With r2SCAN, we obtain for a neutral vacancy on the Ag sublattice (VAg) in strontium silver arsenide (SrAgAs) (space group P63/mmc) (24-atom supercell) a mean outward shift of the defect site's first shell of neighbours of -0.029 Å and a largest shift of a host atom of 0.093 Å.
With PBEsol, we obtain for a neutral vacancy on the Ga sublattice (VGa) (site 3 of 5) in As4Ga5Sb (space group Cm) (30-atom supercell) a mean outward shift of the defect site's first shell of neighbours of -0.379 Å and a largest shift of a host atom of 0.417 Å.
With PBE, we obtain for a neutral vacancy on the Li sublattice (VLi) (next to 6 Li, 3 N and 1 O) in Li16N8Nb2O (space group R-3) (27-atom supercell) a mean outward shift of the defect site's first shell of neighbours of -0.072 Å and a largest shift of a host atom of 0.266 Å.
With r2SCAN, we obtain for a neutral vacancy on the C sublattice (VC) in CHf2N (space group R-3m) (28-atom supercell) a mean outward shift of the defect site's first shell of neighbours of 0.085 Å and a largest shift of a host atom of 0.087 Å.